DFT results

Zn3STe2 (Cm), (010) surface, 18.9 Å film by PET-MAD-S 1.6 (machine-learned potential) => surface energy 0.33 J m-2
scandium aluminum nitride (Sc₂AlN₃) (P3̄m1, No. 164), (101̄0)-oriented surface, 8.1 Å film by LDA (remark: doubtful: it includes the strain energy of another functional's geometry) => surface energy 3.34 J m-2
AgAu₂ intermetallic (Immm, No. 71), (010)-oriented surface, 8.2 Å film by PBEsol => surface energy 1.19 J m-2
B2 NiAl (Pm-3m), (110) surface, 6.0 Å film by EAM (force field) => surface energy 1.91 J m-2
Ti2PtPdSi2 (Pmn21), (100) surface, 7.6 Å film by revTPSS (remark: doubtful: it includes the strain energy of another functional's geometry) => surface energy 2.56 J m-2
NiAg intermetallic (R3̄m, No. 166), (101̄0)-oriented surface, 3.9 Å film by PET-OMAD-S (machine-learned potential) => surface energy 1.49 J m-2
B20 NiSi (P213), (110) surface, 9.5 Å film by r2SCAN+rVV10 (remark: doubtful: it includes the strain energy of another functional's geometry) => surface energy 1.35 J m-2
α-calcium dihydride, (100)-oriented surface, 5.9 Å film by r2SCAN+D4 => surface energy 0.70 J m-2
epsilon-SnCu₃ (Pmmn, No. 59), (100)-oriented surface, 8.5 Å film by r2SCAN => surface energy 0.98 J m-2
L12 Tl₃La (Pm3̄m, No. 221), (111)-oriented surface, 11.1 Å film by PBEsol => surface energy 0.71 J m-2
InGaP2 (P3m1), (11-20) surface, 4.0 Å film by PBEsol (remark: doubtful: it includes the strain energy of another functional's geometry) => surface energy 0.56 J m-2
tungsten titanium nitride (WTiN₂) (P3̄m1, No. 164), (101̄0)-oriented surface, 4.9 Å film by PBE => surface energy 1.87 J m-2
In₃P₂As (P3m1, No. 156), (112̄0)-oriented surface, 6.3 Å film by LDA (remark: doubtful: it includes the strain energy of another functional's geometry) => surface energy 0.76 J m-2
BiNaSeTe (R3m, No. 160), (112̄0)-oriented surface, 6.5 Å film by SevenNet-0 (machine-learned potential) => surface energy 0.38 J m-2
MnP-type PdGe (Pnma), (010) surface, 3.5 Å film by PBEsol => surface energy 1.17 J m-2
stishovite (SiO2) (P42/mnm), (110) surface, 15.0 Å film by PET-MAD-S 1.6 (machine-learned potential) => surface energy 1.38 J m-2; vs observed: SiO2 (amorphous): mean surface energy = 0.259 J/m² (296 K, heat of solution)
Si2CGe (R3m), (11-20) surface, 5.1 Å film by r2SCAN (remark: doubtful: it includes the strain energy of another functional's geometry) => surface energy 0.81 J m-2
HfOs2 (P63/mmc), (10-10) surface, 13.5 Å film by PET-OMat-S (machine-learned potential) => surface energy 2.60 J m-2
GeS (R3m), (11-20) surface, 16.9 Å film by PBEsol => surface energy 0.35 J m-2
Hf₃CN₂ (Immm, No. 71), (010)-oriented surface, 6.9 Å film by PBE => surface energy 1.57 J m-2
Al₄InP₃As₂ (Cm, No. 8), (010)-oriented surface, 8.0 Å film by r2SCAN (remark: doubtful: it includes the strain energy of another functional's geometry) => surface energy 0.86 J m-2
rock-salt scandium monosulphide (Fm3̄m, No. 225), (110)-oriented surface, 9.1 Å film by PBEsol => surface energy 1.18 J m-2
rock-salt TiN (Fm-3m), (110) surface, 4.5 Å film by PBE (remark: doubtful: it includes the strain energy of another functional's geometry) => surface energy 2.82 J m-2
PbSi₃CGe₃ (Cm, No. 8), (010)-oriented surface, 3.8 Å film by PBEsol => surface energy 0.85 J m-2
Ga₃As₂P (I4̄m2, No. 119), (100)-oriented surface, 6.0 Å film by LDA (remark: doubtful: it includes the strain energy of another functional's geometry) => surface energy 0.90 J m-2
WMoGe2Si2 (Cmmm), (010) surface, 8.1 Å film by PET-OMAD-S (machine-learned potential) => surface energy 1.91 J m-2
In₂PAs (Pmn2₁, No. 31), (100)-oriented surface, 8.6 Å film by PET-OMat-S (machine-learned potential) => surface energy 0.50 J m-2
Ni2In3 (P-3m1), (0001) surface, 5.3 Å film by SevenNet-0 (machine-learned potential) => surface energy 0.67 J m-2
WC-type vanadium(III) nitride, (112̄0)-oriented surface, 4.1 Å film by RPBE (remark: doubtful: it includes the strain energy of another functional's geometry) => surface energy 2.97 J m-2
gallium aluminum nitride (GaAlN₂) (Cm, No. 8), (010)-oriented surface, 4.7 Å film by PBE+D3 (remark: doubtful: it includes the strain energy of another functional's geometry) => surface energy 2.36 J m-2
scheelite-type SrMoO4 (I41/a), (001) surface, 6.1 Å film by SevenNet-l3i5 (machine-learned potential) => surface energy 0.37 J m-2
platinum telluride (PtTe) (R3̄m, No. 166), (112̄0)-oriented surface, 7.9 Å film by SevenNet-l3i5 (machine-learned potential) => surface energy 0.66 J m-2